We ran collision theory for hard spheres 5 Å across on the gas-phase reaction Mo(cyclo[CH2CHCHCHCHCHCH])(CO)2 + SiH(OSiH3)3 → MoH(cyclo[CH2CHCHCHCHCHCH])(Si(OSiH3)3)(CO)2 (second reactant: a molecular model of a hydride; surface modeled: silica) (remark: not checked against measurements; no saddle was found, and the real rate may be far lower) and found that its log10 of an upper limit on the rate constant (cm³ molecule⁻¹ s⁻¹) at 100 °C in the high-pressure limit is -9.7, its log10 of an upper limit on the rate constant (cm³ molecule⁻¹ s⁻¹) at 200 °C in the high-pressure limit is -9.6, its log10 of an upper limit on the rate constant (cm³ molecule⁻¹ s⁻¹) at 300 °C in the high-pressure limit is -9.6 and its log10 of an upper limit on the rate constant (cm³ molecule⁻¹ s⁻¹) at 400 °C in the high-pressure limit is -9.5.
We ran HSE on oxygen vacancy (V_O) in amorphous indium gallium zinc oxide with In:Ga:Zn = 1:2:1 (first shell of O site = 1 In + 1 Ga + 1 Zn, mean, n = 4 sites) (remark: a learned potential made the glass; not checked against measurements) and found that its Em,min for one vacancy hop, q = +2 is 0.51 eV.
We ran r²SCAN+rVV10 on the reaction Si-H + NH3 → Si-NH2 + H2 of one molecule with one Si-H bond in Si44N62H26 model of a-SiN:H with 20% hydrogen content (at one 1.48 Å bond picked as typical, with the attacked Si bonded to H at 1.48, N at 1.71, N at 1.75 and N at 1.75 Å, and the leaving H to 1 Si, before the molecule comes) (remark: the glass is a bond-switching model) and found that its attacked-Si Bader charge is 2.98 e and its Bader charge of the leaving hydrogen is -0.67 e.
We ran LDA on r²SCAN+rVV10 geometries on a slab model of the monoclinic HfO2 (010) surface (P21/c, free-standing, 6 cation layers) (1 O removed per 26 Å² of each surface, with 2 F added in place of each) (remark: not checked against measurements) and found that its surface energy per unit area (mean of both faces, relative to the crystal and free HF and H2O at 0 K) is 0.4 J/m2, its E_form referenced to monoclinic P21/c bulk and free molecular HF and H2O at 0 K is 98.8 meV per cation, its reaction energy relative to the bare film per O replaced by 2 F, consuming HF and releasing H2O (negative if favorable) is -2.257 eV and its magnitude of the vacuum potential step across the slab is 0.00 eV.